{"formula": "MnCoPd₂ (110)", "sg": "Pmmm, no. 47", "case": "6.7-Å-thick slab", "xc": "revPBE", "remark": "doubtful: it includes the strain energy of another functional's geometry", "surface energy γ [J m-2]": 1.27}
{"formula": "YScInN₃", "sg": "Amm2, no. 38", "xc": "PBE", "atomic volume [Å³ per atom]": 15.3}